AuCrF₆ in R3̄ | r2SCAN+U | total magnetic moment per atom: 0.12 μ_B/atom